First-principles data

Crystal & Symmetry & System & expt. & Method & Calculated minimum direct energy gap [eV] \\
\hline
wurtzite aluminium nitride & P63mc & - & band gap 6.28 eV & HSE06@PBE & 5.723 \\
In5P3Sb2 & R3m & (11-20) surface plane, 8.7 Å thin film & - & PBE0 & 2.200 \\